First-principles data

Hf0.5Zr0.5O2 in the monoclinic P21/c phase, Al substituting on 6.25% of cation sites and Cl on 3.12% of anion sites (fully relaxed Hf15Zr15Al2O62Cl2 supercell, one special quasi-random structure) was studied in LDA (remark: not checked against measurements), where its mean optical permittivity equals 5.09. An O atom (bonded to 3 Ga; 3.23 Å from the defect) (the higher in coupling of 2 such) at interstitial H (charge -1; as a hydroxyl; nearest metals Ga at 2.4 Å, Ga at 2.6 Å, Ga at 2.6 Å, Ga at 2.7 Å and Ga at 2.8 Å) in a-Ga2O3 was studied in LAK on r2SCAN geometries (remark: such values missed their lab check; a learned potential made the glass; metals trap two of the electrons; includes a lasting rearrangement of the glass), where its quadrupole coupling C_Q of ¹⁷O equals 6.29 MHz. Within r2SCAN, a Zn atom (bonded to 4 O and 1 H; to 4 O without the defect; 1.85 Å from the defect) at interstitial H (charge -1; as H on metal; nearest metals Ga at 1.6 Å, Zn at 1.9 Å, Ga at 3.0 Å, Ga at 3.2 Å and Ga at 3.2 Å) in non-crystalline Ga-Zn oxide of metal composition Ga:Zn = 5:1 (remark: not checked against measurements; a learned potential made the glass; usually not the lowest form at this charge; without the cell's charged background, about 0.2 eV higher per unit of positive charge; with the core hole its sign may differ) is found to have an initial-state Zn 1s binding-energy shift (relative to its element's mean in the defect-free film) of 0.19 eV and an initial-state Zn 1s binding-energy shift (relative to the same atom without the defect) of -0.07 eV. a single Mn atom adsorbed on Pt(111) at a biaxial strain of −1.5% was studied in PBEsol (remark: not checked against measurements), where its hopping diffusion barrier in the easiest direction equals 0.151 eV.